Calculated properties

DFT (PBEsol) gives Au1 Ba1 Si1 Zn2 (space group I4mm) an enthalpy of formation of -0.4 eV atom⁻¹.

DFT (PBEsol) gives Cd1 Mg4 Pt3 (space group P4/mmm) an enthalpy of formation of -0.6 eV atom⁻¹.

SevenNet-0+D3(BJ) (machine-learned potential) gives As1 Bi1 Ca2 O1 Sr2 (space group I4mm) an enthalpy of formation of -1.7 eV atom⁻¹.

optPBE-vdW predicts that Mo2 Te8 Ti1 W1 (space group Imm2) (remark: doubtful: it includes the strain energy of another functional's geometry) has an enthalpy of formation of -0.2 eV atom⁻¹.

SevenNet-l3i5 (machine-learned potential) gives As1 In1 O3 (space group Pnma) an enthalpy of formation of -1.4 eV atom⁻¹.

DFT (PBEsol) predicts that As1 Ba4 O6 (space group R-3c) has an enthalpy of formation of -2.3 eV atom⁻¹.

SevenNet-l3i5 (machine-learned potential) gives Mg1 Pb3 S2 Se2 (space group R-3m) an enthalpy of formation of -0.7 eV atom⁻¹.

rMS-RPBEl predicts that Al8 Ta1 Ti3 (space group Cm) (remark: doubtful: it includes the strain energy of another functional's geometry) has an enthalpy of formation of -0.4 eV atom⁻¹.

SevenNet-0 (machine-learned potential) predicts that Al2 In1 O6 Sc1 (space group Cm) has an enthalpy of formation of -2.7 eV atom⁻¹.

DFT-LDA predicts that Sr6In2O (space group Fm-3m) (remark: doubtful: it includes the strain energy of another functional's geometry) has an enthalpy of formation of -0.9 eV atom⁻¹.

DFT (r2SCAN) gives C1 Si1 Ta1 W1 (space group R3m) an enthalpy of formation of -0.1 eV atom⁻¹.

MACE-MPA-0 (machine-learned potential) predicts that C1 Ga1 Mo2 (space group C2/m) has an enthalpy of formation of -0.1 eV atom⁻¹.

hybrid DFT (HSE06) gives Au4Si (space group I4/m) an enthalpy of formation of 0.1 eV atom⁻¹.

DFT (r2SCAN) gives As4 C1 Si2 (space group Aea2) an enthalpy of formation of 0.5 eV atom⁻¹.

SevenNet-l3i5 (machine-learned potential) gives Au4 In4 Se7 Te1 (space group Pm) an enthalpy of formation of -0.4 eV atom⁻¹.

DFT (PBEsol) predicts that VCrIr10 (space group Imm2) has an enthalpy of formation of -0.2 eV atom⁻¹.